| Crystal | Symmetry | Method | Result |
|---|---|---|---|
| Cs2InIrTe2Se2 | No. 166 | r²SCAN+rVV10 | calculated energy gap 0.78 eV |
| TaIr4Ge | No. 21 | DFT-r2SCAN | modulus of rigidity 133 GPa; elastic modulus (E) 346 GPa |